Simulation summary

At the RPBE on rescaled rev-vdW-DF2 geometries level, Si/Ti-terminated C54-TiSi$_{2}$(131) with one Si atom 0.5 Å below the surface replaced by Rh (axis convention a < b < c) (remark: the same calculation in rev-vdW-DF2 missed its lab check on pure metals; metastable, as a structure with a displaced host atom lies lower) shows a substitution energy (Rh taken from solid Rh, Si returned to solid Si) of -0.25 eV and a segregation energy (from the like site 4.6 Å deep, negative if this site is favored) of -1.14 eV.